Computed values

According to r²SCAN+rVV10, the reaction [C6H6N]* + WOCl4 → Cl* + [C6H6N]WOCl3 at a full inhibitor layer of aniline (bound by aniline → C6H6N* + ½ H2; 4.5 per nm²) on bare TiN(100) slab (surface cell area 1.78 nm²) (remark: not checked against measurements; other bonds change too) has a reaction energy (from the separated reactants to the separated products) of 0.40 eV.
According to rev-vdW-DF2//r²SCAN+rVV10, the reaction [C6H6N]* + Ta(NMe2)5 → NMe2* + [C6H6N]Ta(NMe2)4 (Ta(NMe2)5 = pentakis(dimethylamido)tantalum) at a full inhibitor layer of aniline (bound by aniline → C6H6N* + ½ H2; 5.4 per nm²), less one molecule per cell, on bare Cu(111) slab (surface cell area 1.48 nm²) (remark: not checked against measurements; a surface atom is drawn up, over an unknown barrier) has a reaction energy (from the separated reactants to the separated products) of 1.63 eV.
According to HSE06-D3(BJ)//r²SCAN+rVV10, the reaction MoF6 → MoF5* + F* on aminated (001) facet of monoclinic HfO$_{2}$ with bridge sites occupied by NH$_{2}$ at 3.8 groups/nm² and OH at 3.8 groups/nm² (surface cell area 1.06 nm²) (remark: not checked against measurements; other bonds change too; the slab has a lower form) has a reaction energy (from the separated reactants to the adsorbed products) of -2.17 eV.
According to optB88-vdW//r²SCAN+rVV10, the reaction Hf(NMe2)4 → C8H23HfN4* + H* (by C-H scission; Hf(NMe2)4 = tetrakis(dimethylamido)hafnium) at a full inhibitor layer of (dimethylamino)dimethyl(octyl)silane (bound by SiMe2(nOct)(NMe2) → SiC12H28N* + ½ H2; 1.9 per nm²), less one molecule per cell, on bare Ru(0001) slab (surface cell area 1.57 nm²) (remark: not checked against measurements; the inhibitors move aside, over an unknown barrier; the reference layer relaxed to a lower form) has a reaction energy (from the separated reactants to the adsorbed products) of -0.77 eV.
According to RPBE//r²SCAN+rVV10, the reaction C4H4N* + H2 → pyrrole + H* at a full inhibitor layer of pyrrole (bound by pyrrole → C4H4N* + ½ H2; 4.7 per nm²) on bare W(110) (1.48 nm² cell) (remark: r2SCAN+rVV10 missed its lab check on layers' densities and losses) has a reaction energy (from the separated reactants to the adsorbed products) of -0.34 eV, a reaction energy (from the separated reactants to the separated products) of -1.14 eV and a desorption energy of the gaseous product of -0.80 eV.
At the HSE06-D3(BJ)//r²SCAN+rVV10 level, the reaction Cl* + RuO4 → RuO4Cl* (bound by one of its O in the place of that Cl) on SiO$_{2}$(101) (α-cristobalite, 4.9 surface Cl/nm²) (surface cell area 1.63 nm²) (remark: not checked against measurements) shows a reaction energy (from the separated reactants to the adsorbed products) of 0.30 eV.